With r2SCAN+U+rVV10, we obtain for Mn3H13P7O17 in P1 a compression modulus of 13 GPa.

With hybrid DFT (HSE06), we obtain for CaPdTe in F-43m a calculated bandgap of 0.87 eV.

With r2SCAN+rVV10, we obtain for Nb4W9Se26 in P-62c a total magnetic moment per atom of 0.00 μB/atom.

With DFT (r2SCAN), we obtain for Er4WN4 in I4/m a shear elastic modulus of 113 GPa and a modulus of elasticity of 279 GPa.

Calculations on a (112) slab of MnIrGa2 in I4/mmm with DFT (r2SCAN) yield a work function of 4.55 eV.

Calculations on Sc2HfC2 in P-3m1 with DFT (r2SCAN) (remark: the magnetic order is undecided) yield a total magnetic moment per atom of 0.07 μB/atom.

With DFT (r2SCAN), we obtain for Ba2Si5N8 in Pmn2_1 a total magnetic moment per atom of 0.00 μB/atom.

With r2SCAN+U, we obtain for HgMn3O7 in P-1 a V/N of 12.1 Å³/atom.

Calculations on InAl2Sb3 in P3m1 with r2SCAN+rVV10 yield a V/N of 30.9 Å³/atom.

With hybrid DFT (HSE06), we obtain for Co3CuGa4 in R3 a calculated bandgap of 0.00 eV.

With DFT (r2SCAN), we obtain for a (0001) slab of ScW2Mo in P3m1 a surface formation energy of 2.48 J m-2.

With DFT (PBEsol), we obtain for Ba3Ga3VSi2O14 in P321 a mass per unit volume of 5.03 g/cc and a formation energy with respect to competing phases of 47 meV/atom.

With r2SCAN+rVV10, we obtain for CuIn31P31At in Cm a mass per unit volume of 4.86 g/cc and a formation energy with respect to competing phases of 27 meV/atom.

With r2SCAN+rVV10, we obtain for MnIn15Te7Se16Br in Cm a shear elastic modulus of 11 GPa and a modulus of elasticity of 27 GPa.

Calculations on Ta5WCrC5 in Cmmm with DFT (r2SCAN) yield a compression modulus of 295 GPa.

Calculations on Cu3Be2B3Te8 in P2221 with a fit to the RPA's screening (on r2SCAN's bands) yield a reciprocal screening length of 1.24 Å⁻¹.